Simulation summary

Si₄GeC₃ in P4̄3m, neutral vacancy on the C sublattice, 32-atom cell, from the pure elements by PET-OMat-S (machine-learned potential) → E_f -0.6 eV
TiMgB₄ in P6/mmm by PET-MAD-S 1.6 (machine-learned potential) → ΔH_f -0.6 eV per atom
YSc2N3 in Immm, (001) surface, 19.5 Å film by GGA-PBE (remark: doubtful: it includes the strain energy of another functional's geometry) → surface energy per unit area 2.8 J/m²
As₂Se₃ in P2₁/c, nanosheet, 2 layers by PBE+D3 → CBM depth below vacuum 3.8 eV
ordered Mg₀.₄Zn₀.₆Te in R3m, P-on-Te substitution (site 4 of 5), 1 in 20 by GGA-PBEsol → a-axis length 4.339 Å, cell parameter along the c axis 54.17 Å, average bond length at the dopant site (4 nearest neighbors) 2.456 Å, relative change in mean atomic volume -1.797 %
CdKSb in P4/nmm, (100) facet, 4.8 Å film by RPBE → valence band maximum below the vacuum level 2.7 eV
NaK₂Cl₃ in P3̄m1, Se-on-Cl substitution (next to 6 K), under +1.5% of biaxial strain in the (0001) plane ({111} on the underlying cubic axes), 8.33% Se by GGA-PBEsol → net spin magnetisation per cell 1 μB, largest atomic spin magnetic moment 0.352 μB
TiWO₄ in Cm, Nb-on-W substitution (site 1 of 2), 16.7% Nb by GGA-PBEsol → a-axis length 12.19 Å, b-axis length 3.902 Å, cell parameter along the c axis 6.524 Å, average bond length at the dopant site (6 nearest neighbors) 2.035 Å, relative change in mean atomic volume 1.493 %
CaMoO4 in I41/a, (001) surface, 8.3 Å film by r²SCAN → surface energy per unit area 0.6 J/m²
GaInO₃ in R3̄, (0001) facet, 14.1 Å film by SevenNet-l3i5+D3(BJ) (machine-learned potential) → surface energy per unit area 1.3 J/m²
TiCaO₃ in R3̄ by HSE06 → theoretical energy gap 5.4 eV [experiment: TiCaO3 (orthorhombic, Pnma): band gap 3.6 eV]
ReW₂TaSe₈ in Pmm2, Cr-on-W substitution (site 1 of 2), 1 in 4 by SevenNet-l3i5 (machine-learned potential) (remark: doubtful: it includes the strain energy of another functional's geometry) → substitutional energy 0.5 eV